Computed values

Crystal  Case  Theory  Remark  net W gain per ALD cycle at a substrate temperature of 200 °C [atoms/nm²]
thermal ALD of W on W(110) using WCl₆ followed by AlH₃(N(CH₃)₃)  doses: 10 Pa for 2 s then 100 Pa for 10 s, with 5 s purges  a mean-field microkinetic model on optB88-vdW//rev-vdW-DF2 (worse than guessing on published processes)  this model missed its lab check; some by-products' volatility is assumed; saturation is unsure, as dense layers rebuild the surface; the cycles deposit an excess of the co-reactant's metal, with solid Al4C3 favoured; the co-reactant alone keeps depositing its own metal; the outcome rests on a by-product's vapour pressure, which is very unsure  0.10